Calculated properties

[vdW-DF-cx] RhSn2 (I4/mcm) (remark: without LO-TO splitting): top zone-centre optical mode = 226 cm-1
[PET-OMat-S (machine-learned potential)] CaLa₂Te₃ (No. 164) (remark: without LO-TO splitting): top zone-centre optical mode = 160 cm-1
[r²SCAN+D3(BJ)-ATM] ZrAgAl (No. 107): volume per atom = 18.0 Å3/atom
[DFT (LDA)] Pd₃PtSn₄ (No. 6) (remark: doubtful: it includes the strain energy of another functional's geometry): formation energy per atom = -0.53 eV atom⁻¹